Simulation summary

| formula | symmetry | system | method | average DOS within approximately ±0.4 eV of the Fermi level [states/eV per atom] | max. atomic spin moment ms [μ_B] |
|---|---|---|---|---|---|
| Ni6ZnSn | P-6m2 | neutral Zn-on-Ni antisite defect (site 2 of 2), 24-atom cell | r2SCAN+rVV10 | 0.852 | 0.244 |